1. α′-Ag$_3$In, neutral vacancy on the In sublattice (V$_\text{In}$), In-rich limit, 32-atom supercell: PBEsol E$_{form}$ 0.99 eV